Q: What does LDA give for ordered In0.6Ga0.4P [I-4m2] ([100] axis strained uniaxially by -1.2%)?
A: The mh* (harmonic average over directions) is 0.167 m_0, the energy relative to the unstrained structure is 1.113 meV atom⁻¹ and the axial stress under uniaxial loading (tensile positive) is -1.311 GPa.

Task: estimate the PET-OMAD-S (machine-learned potential) result for AlBAs2 [R3m] ([0001] axis strained uniaxially by -1.5%).
Answer: softest optical mode frequency at q = 0 (negative if unstable) 79.27 cm^-1